DFT results

1. RbBrF$_{2}$ (R$\bar{3}$m), Cs-for-Rb substitution, 12.5% Cs-doped: PBEsol calculated largest energy gap near the Fermi level 2.889 eV, calculated gap between the highest occupied and lowest unoccupied levels 2.889 eV
2. Ti$_{4}$CoCu$_{3}$ (P4mm), Mo-for-Ti substitution (site 1 of 3), sublattice concentration 1/16: r2SCAN+rVV10 substitution energy E$_{sub}$ 0.21 eV